Task: estimate the GGA-PBE result for AuAlAsI [R3m] (+1.6% biaxial strain in the (0001) plane).
Answer: perpendicular strain ε<sub>⊥</sub> along the (0001) normal -1.052 %

Q: What does GGA-PBE give for SrPbBi<sub>4</sub>O<sub>8</sub> [Amm2, no. 38]?
A: The theoretical minimum direct band gap is 1.434 eV.